Se_N substitutional at a three-Ga-backed N dangling-bond site near a SiO2/polar-face GaN interface, 1.0 Å deep in GaN, interface 2, N-face (000-1) GaN/SiO2
functional: DFT-HSE06
remark: one site in one model; this method missed its lab check
isotropic HFCC (77Se) of the atom with the largest spin population, charge state +1: 595.8 MHz